Computed values

Formula & Case & Method & Remark & Result \\
\hline
SiO$_2$ on (001) silicon & Si dangling bond (backed by three Si, a model of the Pb1 centre) with added Br near the interface, 0.7 Å into the Si from interface 2 & r2SCAN & one site in one model; the site was built around H, so may be tight; a lower structure may be missing; not checked against measurements & E$_b$(Br) at constant q = 0 (vs. free Br atom, E$_b$ > 0 means bound) 2.98 eV; binding energy referenced to a single Br atom in vacuum (p-type limit with E$_F$ at the Si VBM, positive for exothermic binding) 2.98 eV; BE relative to gas-phase atomic Br (E$_F$ = (E$_C$ + E$_V$)/2 of Si, positive = favorable binding) 2.98 eV; Br binding energy with respect to the isolated atom, Fermi energy at the conduction-band edge of Si (positive if binding is favourable) 2.91 eV \\
a Si dangling bond (backed by two Ge and one O) with added Br near the interface of HfO2/SiO2 on Si0.75Ge0.25(001) strained to Si & 0.4 Å into the Si0.75Ge0.25 from interface 4, the lower (001) face of Si0.75Ge0.25 against SiO2 & HISS & one site in one model; the site was built around H, so may be tight; a lower structure may be missing; not checked against measurements & E$_b$(Br) at constant q = 0 (vs. free Br atom, E$_b$ > 0 means bound) 3.74 eV; energy released on binding a free Br atom when E$_F$ lies at the top of the Si$_{0.75}$Ge$_{0.25}$ valence band 3.67 eV; E$_b$ vs. free Br atom (E$_F$ = E$_v$ + E$_g$/2 in Si$_{0.75}$Ge$_{0.25}$, > 0 if bound) 3.74 eV; Br binding energy E$_b$ (free-atom reference, positive if bound, E$_F$ at the Si$_{0.75}$Ge$_{0.25}$ CBM) 3.60 eV \\